First-principles data

## B27 titanium monosilicide
PBE results
remark: doubtful: it includes the strain energy of another functional's geometry
energy of formation: -0.8 eV per atom
lab value: formation enthalpy = -39.2 kcal/mol (orthorhombic)

## (110) Heusler TiFe$_{2}$Sn surface [Fm$\bar{3}$m], 6.3 Å film
PBE results
remark: doubtful
work function: 4.4 eV

## Al$_{4}$PAsSb$_{2}$ [P1], neutral Sb$_\text{P}$, 32-atom cell
HSE06@PBE results
calculated gap between filled and empty levels: 1.288 eV

## (110) zinc blende gallium antimonide surface [F$\bar{4}$3m], 10.8 Å film
LAK results
electron affinity: 3.9 eV
lab value: electron affinity = 4.06 eV (single crystal, (110) face, photoelectric threshold minus gap)